Computed values

Crystal  Method  Remark  Result
amorphous Fe56Nb16Si16Ta12  r2SCAN  a learned potential made the glass  cv (harmonic, 100 K) 0.187 J g⁻¹ K⁻¹; cv (harmonic, 150 K) 0.251 J g⁻¹ K⁻¹; cv (harmonic, 200 K) 0.285 J g⁻¹ K⁻¹; cv (harmonic, 250 K) 0.304 J g⁻¹ K⁻¹; cv (harmonic, 300 K) 0.315 J g⁻¹ K⁻¹; cv (harmonic, 400 K) 0.327 J g⁻¹ K⁻¹
a-Ge18As9Te73  r2SCAN  a learned potential made the glass  low-frequency dielectric constant 29.450
amorphous Zr60Y40 oxide  r2SCAN  a learned potential made the glass  low-frequency dielectric constant 21.242
a-Ge14Te36Se50  r2SCAN+rVV10  a learned potential made the glass; its conductivities tend to be high  minimum thermal conductivity at 300 K (Cahill-Pohl model) 0.23 W m⁻¹ K⁻¹; Cahill minimum lattice thermal conductivity κ_min at high temperature 0.23 W m⁻¹ K⁻¹; P-wave velocity VP 2.05 km s⁻¹; transverse acoustic velocity 1.12 km s⁻¹